Computed values

Task: estimate the r2SCAN-L result for Li3LaAs2 in P-3m1, no. 164.
Answer: lowest photon energy hν with α ≥ 10 μm⁻¹ 1.428 eV, R at 589 nm 37.22 %, index of refraction n for 589 nm light 3.688, Im(ñ) at 589 nm 1.233, index of refraction n for 193 nm light 1.202 and Im(ñ) at 193 nm 2.291

Task: estimate the revM06 result for anatase (titanium(IV) oxide) (-1% uniaxial strain along [100]).
Answer: lowest photon energy hν with α ≥ 10 μm⁻¹ 6.214 eV, R at 589 nm 12.76 %, index of refraction n for 589 nm light 2.111, Im(ñ) at 589 nm 0.000, index of refraction n for 193 nm light 2.944 and Im(ñ) at 193 nm 0.280
Measurements on unstrained TiO2 (anatase, I41/amd) find a refractive index of 2.54 (at 550 nm).